Simulation summary

| compound | space group | case | theory | ΔE_sub [eV] |
|---|---|---|---|---|
| tetragonal Mg₂Rh | I4/mcm, no. 140 | Li_Mg, 1-in-16 replacement | r²SCAN | 0.71 |